Q: What does PBE0@PBE give for the (11-20) facet of Mg3 S1 Se2 [P3m1, #156] (slab thickness = 8.3 Å)?
A: The calculated electronic band gap is 4.57 eV.

Q: What does LDA (VWN) give for the (100) facet of Au1 Ca3 [Pnma, #62] (slab thickness = 7.8 Å) (remark: doubtful: it includes the strain energy of another functional's geometry)?
A: The surface energy γ is 0.63 J/m2.

Task: estimate the PBEsol result for the (110) facet of Al1 Co2 Fe1 [Fm-3m, #225] (slab thickness = 6.0 Å).
Answer: surface energy γ 2.61 J/m2

Task: estimate the LDA result for a 2D slab of Pt1 S2 Se2 Sn1 [C2/m, #12] (2L).
Answer: electron affinity χ 5.23 eV

Task: estimate the r2SCAN result for the (10-11) facet of Ir1 Pd1 [R-3m, #166] (slab thickness = 7.1 Å) (remark: doubtful: it includes the strain energy of another functional's geometry).
Answer: surface energy γ 2.11 J/m2

Q: What does r2SCAN give for a sheet of CdGeCl6 (remark: doubtful)?
A: The reciprocal of the direction-averaged inverse hole effective mass is 2.444 m_e.

Q: What does r2SCAN give for substitutional N on the O site (N(O)) (site 2 of 6) in Ga4 O10 Si1 Sn1 [Amm2, #38] (with 5% nitrogen)?
A: The total spin moment ms of the cell is 1 μ_B and the maximum atom-resolved spin moment is 0.596 μ_B.

Task: estimate the PBEsol result for the (100) facet of Ge1 Si3 Ti2 [C2, #5] (slab thickness = 6.3 Å).
Answer: surface energy γ 1.99 J/m2